Calculated properties

the lanthanum lutetium aluminum oxide LaLuAl2O6 (P-3m1) (at 10 GPa) was studied in DFT (r2SCAN), where its computed band gap equals 4.21 eV. Within optPBE-vdW, the Mg-Zr-Cu-Pd compound Mg4Zr4CuPd7 (Cm) is found to have a computed band gap of 0.00 eV. the V-Mo-Ni compound V2MoNi (P4/mmm) (at 1.5 GPa) was studied in HSE12s, where its computed band gap equals 0.00 eV. Within CAM-B3LYP, MgCdZnSnS4 (I-4) is found to have a computed band gap of 4.23 eV. Within hybrid DFT (HSE06), Hf2ZrSnO8 (I-42m) is found to have a computed band gap of 5.36 eV. Within MS2, Ga3Al3N5P (Pmm2) is found to have a computed band gap of 0.00 eV. the Ni-Cu compound NiCu6 (Fmmm) was studied in DFT (r2SCAN), where its computed band gap equals 0.00 eV. Within BEEF-vdW, C24H12Cl4N4O2S8 (P-1) (at 6 GPa) is found to have a computed band gap of 0.00 eV.